ωB97X-D3(BJ) gives the gas-phase ligand exchange TaH3Cp2 + AlCl3 → TaH2Cp2Cl + AlHCl2 a r(Ta–H) of the reacting bond in the first reactant of 1.77 Å, a MBO(Ta–H) for the reacting bond in the first reactant of 0.92, a Ta partial charge in the first reactant (Hirshfeld scheme) of 0.25 e, an Al–Cl bond length (reacting bond, second reactant) of 2.07 Å, an Al–Cl Mayer bond order in the second reactant (reacting bond) of 1.27 and a Hirshfeld charge on Al in the second reactant of 0.54 e.